Simulation summary

formula	space group	theory	calculated band gap [eV]
cubic Cs2LiScF6	No. 225	HSE	9.14